{"compound": "InGaZnO4 with an amorphous structure", "system": "O atom (neighbours Ga at 1.87 Å (which has 4 O), Zn at 1.97 Å (4 O), Zn at 2.04 Å (4 O), Zn at 2.16 Å (3 O); 2.62 Å from the defect) at an O vacancy holding two H (charge 0; as two H on metals; the missing O was bonded to 3 In and 1 Zn; nearest metals In at 1.8 Å, Zn at 2.0 Å, In at 2.2 Å, In at 2.6 Å and Ga at 3.5 Å)", "method": "HSE06 ΔSCF on r2SCAN geometries", "remark": "not checked against measurements; a learned potential made the glass; includes a lasting rearrangement of the glass", "O 1s core-level binding energy shift relative to the O average in the defect-free film [eV]": 0.59}
{"compound": "Si in place of Hf at the 180° domain wall on (110) in polar orthorhombic (Pca21) Hf0.5Zr0.5O2", "system": "with the tetragonal pattern reversed and the polar layers in register, cations ordered in planes that alternate along c, charge 0, defect at (0.5, 0.5, 0) of the non-polar parent's cell, one defect per 74 Å² of wall, wall moving with oxygen crossing the cation plane", "method": "LDA on r2SCAN+rVV10 geometries", "remark": "not checked against measurements; depends on the cell's width; a well on the path isn't counted", "Eb (wall step through the defect, easier direction) [eV]": 0.211, "Eb (wall step through the defect, harder direction) [eV]": 0.562, "ΔE_barrier for the DW to pass the defect, overall, easier direction [eV]": 0.564, "maximum cumulative energy rise as the domain wall passes the defect, harder direction [eV]": 0.830}
{"compound": "amorphous oxide with a metal composition of In:Ga:Zn = 10:1:1", "system": "O atom (neighbours In at 2.03 Å (which has 4 O), In at 2.15 Å (5 O), In at 2.36 Å (6 O); 1.37 Å from the defect) at an O vacancy (charge +2; the missing O was bonded to 3 In; nearest metals In at 2.1 Å, In at 2.3 Å, In at 2.5 Å, In at 2.9 Å and In at 3.4 Å), spectral broadening 1 eV, measured ZnO peak used as the energy calibration standard", "method": "r2SCAN with a full core hole", "remark": "not checked against measurements; a learned potential made the glass", "absolute height of the 1st of 3 peaks in the oxygen K-edge absorption spectrum [Mb]": 1.13, "oxygen K-edge photoabsorption cross section at peak 2 of 3 [Mb]": 0.54, "O K-edge XANES peak cross-section (peak 3 of 3) [Mb]": 0.47}
{"compound": "α-Al2O3", "system": "Ir(Al) center, M_tot = 0 μ_B at q = 0, M_tot = 1 μ_B at q = -1", "method": "HSE", "generalised configuration coordinate offset ΔQ between the 0 and -1 charge states [amu^½ Å]": 1.84, "peak atomic displacement for the 0/-1 charge-state pair [Å]": 0.24}